Computed values

## C (Fd-3m), Mg on C's site next to Sn on C's site, charge +2, spin 1, about C3v symmetry, nucleus: C with 3 C at 1.50 to 1.51 Å and 1 Sn at 2.01 Å, with the most spin, mean of 3 alike
hybrid DFT (HSE06) results
remark: probably depends on the cell's size
isotropic HFCC for ¹³C: 19.0 MHz
axial component b of the carbon-13 hyperfine tensor (A∥ = a + 2b): 13.7 MHz
spin-up minus spin-down electron count in the atom's Voronoi cell: 0.227 electrons
PAW-sphere s spin population of the atom: 0.010 electrons
l = 1 component of the spin population in the atom's PAW sphere: 0.150 electrons

## 4H-SiC (P63mc), B on C's site next to vanadium (V, which isn't a vacancy) on Si's site, 4H polytype, charge -1, spin 1/2, on the quasi-cubic site of C and the quasi-cubic site of Si, about Cs symmetry, nucleus: C with 3 Si at 1.85 to 1.87 Å and 1 V at 1.97 Å, 1.97 Å from the atom with the most spin
PBEsol on HSE06 geometries results
remark: a mean over unlike nuclei or directions; sensitive to the k-mesh
isotropic HFCC for ¹³C: -14.1 MHz
axial component b of the carbon-13 hyperfine tensor (A∥ = a + 2b): -0.74 MHz
spin-up minus spin-down electron count in the atom's Voronoi cell: 0.003 electrons